a-InGaZnO₄ (cooling rate 270 K/ps), O atom (bonded to 1 In, 1 Ga and 1 Zn; 3.74 Å from the defect) at an O vacancy (charge +2; the missing O was bonded to 2 In and 1 Zn; nearest metals Zn at 2.0 Å, In at 2.0 Å, In at 2.6 Å, Ga at 3.1 Å and Ga at 3.2 Å)
functional: HSE06 on r2SCAN geometries
remark: such values missed their lab check; a learned potential made the glass
nuclear quadrupole coupling constant C_Q of ¹⁷O: 4.99 MHz

amorphous In-Zn oxide (In:Zn = 1:1), O atom (bonded to 4 In; to 3 In without the defect; 3.47 Å from the defect) at an O vacancy holding one H (charge +1; as H on metal; the missing O was bonded to 4 In; nearest metals In at 2.1 Å, In at 2.1 Å, In at 2.4 Å, In at 2.5 Å and In at 3.6 Å)
functional: r2SCAN
remark: such values missed their lab check; a learned potential made the glass
nuclear quadrupole coupling constant C_Q of ¹⁷O: 3.13 MHz
electric-field-gradient (EFG) asymmetry η: 0.62

amorphous In-Ga-Zn oxide (In:Ga:Zn = 2:2:1), O atom (bonded to 3 In and 1 Ga; 2.94 Å from the defect) at interstitial H (charge -1; as a hydroxyl; nearest metals In at 2.6 Å, In at 2.8 Å, In at 2.9 Å, Ga at 3.0 Å and In at 3.1 Å)
functional: LAK on r2SCAN geometries
remark: such values missed their lab check; a learned potential made the glass; the structure isn't a minimum in HSE06; metals trap two of the electrons, and in HSE06 such forms are almost never as stable as charge +1; includes a lasting rearrangement of the glass
nuclear quadrupole coupling constant C_Q of ¹⁷O: 1.37 MHz

amorphous InGaZnO_x (In/Ga/Zn molar ratio 1/1/2), O atom (bonded to 1 Ga and 3 Zn; 2.64 Å from the defect) at interstitial H (charge -1; as H on metal; nearest metals Ga at 1.7 Å, In at 1.9 Å, Zn at 2.7 Å, In at 3.1 Å and Zn at 3.2 Å)
functional: HSE06 on r2SCAN geometries
remark: such values missed their lab check; a learned potential made the glass; usually not the lowest form at this charge
nuclear quadrupole coupling constant C_Q of ¹⁷O: -1.73 MHz

amorphous InGaZnO_x (In/Ga/Zn molar ratio 1/2/1), O atom (neighbours Zn at 1.98 Å (which has 4 O), Zn at 2.00 Å (4 O), In at 2.17 Å (6 O), In at 2.22 Å (5 O); 2.65 Å from the defect) at interstitial H (charge -1; as H on metal; nearest metals In at 1.8 Å, Ga at 2.2 Å, Ga at 2.7 Å, Zn at 3.1 Å and In at 3.1 Å)
functional: LAK on r2SCAN geometries
remark: such values missed their lab check; a learned potential made the glass; usually not the lowest form at this charge
nuclear quadrupole coupling constant C_Q of ¹⁷O: 2.58 MHz
electric-field-gradient (EFG) asymmetry η: 0.36